Calculated properties

CdSe (space group P63mc), In on Cd's site at the I2 stacking fault on (0001), charge +1
functional: r2SCAN (VASP)
indium Bader net charge at the nearest site to the fault plane: 1.1 e
distance from In on the site closest to the fault plane to its nearest Se neighbor: 2.620 Å
off-center displacement of In at the site closest to the fault plane: 0.00 Å
Bader charge on In in the bulk-like region far from the fault: 1.1 e
shortest In–Se bond length far from the fault: 2.619 Å
off-site shift Δr(In) at a site remote from the fault: 0.00 Å